First-principles data

We ran r²SCAN+rVV10 on a Cl atom (bonded to 3 Mo of the surface) of reacted SiMe3Cl (split into C3H9Si (on O) and Cl (on Mo)) on p(2×1)-O/Mo(110) (0.5 ML, threefold hollow) (surface coverage 0.89 nm⁻²) (remark: other products may be lower) and found that its shortest bond length Cl-Mo (to the surface) is 2.48 Å, its longest bond length Cl-Mo (to the surface) is 2.67 Å and its height above the adsorbate-free surface's top heavy atom is 0.8 Å.